Calculated properties

| Crystal | Symmetry | Case | Method | Remark | Result |
|---|---|---|---|---|---|
| sulfur at the symmetric [1-10] tilt boundary Σ3 (112) of fcc copper | - | on Cu sites, solute coverage 3.19 atoms/nm² | PBEsol + Landauer transport | the same calculation in r2SCAN missed its lab check on pure metals' clean boundaries; the solute changed the boundary's structure; may not be converged | solute-induced increase in specific grain boundary resistance 0.387 fΩ m²; areal resistance 0.491 fΩ m²; 1 − T̄ (T̄ = mean electron transmission probability) 35.6 %; G/A (Landauer) 0.7264 ×10¹⁵ S/m² |
| NbCl4 + F channel of gas-phase NbFCl4 dissociation | - | - | ωB97M-V//ωB97X-D3(BJ) | not checked against measurements | bond dissociation energy (BDE) at 0 K 4.41 eV |
| C (carbon) | Fd-3m, no. 227 | C interstitial (C(i)), charge +1, spin 1/2, about D2 symmetry, nucleus: C with 4 C at 1.52 to 1.55 Å, 2.45 Å from the atom with the most spin, mean of 4 alike | r2SCAN on HSE06 geometries | - | integrated spin magnetization in the atom's Voronoi volume 0.001 electrons |
| OH-terminated amorphous SiO2 (4.1 OH nm⁻²) | - | band of the O-H stretch of hydrogen-bonded OH bonded to Si (the lower in wavenumber of 2 such; one mode per cell) at the reacting site before the step O-H* + O-SiCl3* → (O)2SiCl2* + HCl (earlier: SiCl4 binds at O-H and loses Cl as HCl), A_cell = 1.5 nm² | PBEsol | such values missed their lab check in r2SCAN+rVV10; one small patch, and a learned potential made the glass | harmonic frequency 3228 cm^-1 |
| low-density non-crystalline InGaZnO4 (mass density 5.24 g/cm³) | - | O atom (of a hydroxyl; neighbours Ga at 1.89 Å (which has 4 O), Zn at 2.02 Å (4 O); H at 0.973 Å; 0.97 Å from the defect) at interstitial H (charge +1; as a hydroxyl; nearest metals Ga at 2.4 Å, Zn at 2.5 Å, Ga at 2.7 Å, Ga at 3.4 Å and Zn at 3.5 Å) | r2SCAN with a full core hole | such values missed their lab check; a learned potential made the glass | O K-edge XANES onset shift (same atom, with defect minus without) 1.29 eV; O K-edge XAS centroid shift vs. the same atom in the defect-free structure 0.46 eV |
| B-ditantalum pentoxide | - | Be-on-Ta substitution (Be(Ta)) | r²SCAN | this charge state isn't settled | nearest-neighbour Be–O distance, charge state 0 1.57 Å; Δr(Be) from the lattice site, q = 0 0.89 Å; nearest-neighbour Be–O distance, charge state -3 1.53 Å; Δr(Be) from the lattice site, q = -3 0.91 Å |
| initially bare rutile TiO2(110), after adsorbing 5.2 HCl per nm² | - | removal of one surface atom as H2O(g), 1.15 nm² cell | r2SCAN+rVV10 | not checked against measurements; a rebuilt layer, which a real surface needn't reach; an upper bound; sensitive to the slab's thickness | removal energy of the most easily removed site found, with surface species providing any ligands 1.30 eV |
| an isolated pair of neutral He and Nb atoms | - | lowest electronic state found, classical scattering by the repulsive part of the potential, by centre-of-mass energy | scalar-relativistic LDA | not checked against measurements | momentum-transfer cross section at 100 eV 1.61 Å²; momentum-transfer cross section at 300 eV 0.811 Å²; momentum-transfer cross section at 1000 eV 0.319 Å²; momentum-transfer cross section at 3000 eV 0.110 Å² |
| amorphous In-Ga-Zn oxide (In:Ga:Zn = 2:2:1) | - | In atom (bonded to 6 O; to 5 O without the defect; 3.72 Å from the defect) at interstitial H (charge -1; as H on metal; nearest metals Ga at 1.6 Å, In at 2.7 Å, Zn at 2.8 Å, In at 3.1 Å and Ga at 3.5 Å) | r²SCAN | such values missed their lab check, which had only other elements; a learned potential made the glass; usually not the lowest form at this charge; includes a lasting rearrangement of the glass; the sign means little, as η is near 1 | C_Q(¹¹⁵In) -159 MHz; η (EFG) 0.95 |
| ZrO2:Gd (Pca2₁, 12.5% cation-site substitution, 3.12% of O sites vacant for charge balance) | - | (111)-oriented film, ε = +2% (biaxial), one Zr28Gd4O62 special quasirandom structure, monodomain, x1 along the long cell axis, x3 along P referenced to fluorite | r²SCAN | not checked against measurements; the polar phase is strongly distorted; a more distorted form of the stress-free polar phase is lower; functionals disagree widely | d33,f along the film normal 6.42 pm/V |
| the second transition state in the aqueous cleavage of the Hf-O bond of Hf(OH)3-OY(OH)2(H2O) (a cluster model of doped or mixed HfO2) by F⁻ | - | 3 further explicit waters, etchant at 1 mol/L, a path on which the metal first binds the new group; at this point: Hf-O breaks | ωB97M-V/SMD//B3LYP-D4 | - | Wiberg bond index (WBI) for the Hf-O bond to the departing group 0.07; partial charge on the central Hf from IAO population analysis 1.77 e; IAO atomic charge on the departing O atom -0.95 e |
| a free-standing (001) film of 6 cation layers cut from polar orthorhombic (Pca21) HfO2 | - | polar axis c, at -1.5% biaxial strain, bare, faces named by its polarization as cut | LDA on r2SCAN+rVV10 geometries | not checked against measurements | total energy of the uncleaved crystal at matching strain relative to that of undeformed monoclinic bulk (space group P21/c) 49.7 meV per cation |
| gas-phase dissociative ionization e⁻ + Si(NMe2)2(OEt) → Si(NMe2)2 + OEt⁺ (rearranged) + 2 e⁻ | - | - | PBE0-D3(BJ)//ωB97X-D3(BJ) | not checked against measurements | reaction threshold energy from thermochemistry at 0 K 9.25 eV |
| isolated slab with 12 metal-atom layers built from bulk antipolar Pbca Hf0.5Zr0.5O2 in the (100) orientation | - | indexed with a = 10.0 Å, b = 5.2 Å, c = 5.1 Å, alternating Hf/Zr layers, no adsorbates | LDA on r2SCAN+rVV10 geometries | not checked against measurements | surface energy σ (mean of both faces) 2.0 J m-2; energy with respect to the bulk monoclinic (P21/c) phase 308.9 meV per cation; E_rel of the parent crystal (reference: bulk monoclinic P21/c) 26.8 meV per cation; absolute vacuum-level difference between the two surfaces 0.00 eV |
| the gas-phase reaction Ti(nPr)(NMe2)3 → TiH(NMe2)3 + propene | - | - | CCSD(T)//PBE0-D3(BJ) | not checked against measurements | ΔH_rxn at 298 K 110.6 kJ mol⁻¹ |
| 3C-SiC | F-43m | Ta on C's site, charge +3, Ta relaxed off the site, like an interstitial beside a vacancy | r2SCAN + T-matrix | not checked against measurements; the defect's scattering is probably a little low; a weak resonance can come from the cell's size | phonon frequency at the scattering resonance 3.5 THz |